Calculated properties

Q: What does GW (G₀W₀@PBE) give for C$_7$Ge (P$\bar{4}$3m) ((001)-plane biaxial strain: +1%)?
A: The calculated minimum vertical band gap is 3.264 eV.

Q: What does PET-MAD-S 1.6 (machine-learned potential) give for FHg$_2$P (R3m) (remark: without LO-TO splitting)?
A: The highest Γ-point phonon frequency is 294 1/cm.

Q: What does HSE06@PBE give for ordered Hf$_{0.75}$Zr$_{0.25}$O$_2$ (P4/mmm)?
A: The calculated energy gap is 5.37 eV.

Q: What does AM05 give for ordered Zr$_{0.4}$Hf$_{0.6}$N (I4/mmm) (remark: doubtful: it includes the strain energy of another functional's geometry)?
A: The heat of formation is -2.07 eV per atom.